{"compound": "ordered Gd3Ga0.875Al0.125O6 (111)", "space_group": "Cm", "method": "r2SCAN meta-GGA", "remark": "may be polar", "surface energy γ [J m⁻²]": 1.33}
{"compound": "V3MnIr4 (001)", "space_group": "Cmmm", "method": "r2SCAN meta-GGA", "surface energy γ [J m⁻²]": 2.88}
{"compound": "ordered AgGa0.5Al0.5Te2 (101)", "space_group": "I-4", "system": "alternate slab termination", "method": "r2SCAN meta-GGA", "surface energy γ [J m⁻²]": 0.34}
{"compound": "GeSCl2 (101)", "space_group": "Pnna", "method": "r2SCAN meta-GGA", "surface energy γ [J m⁻²]": 0.02}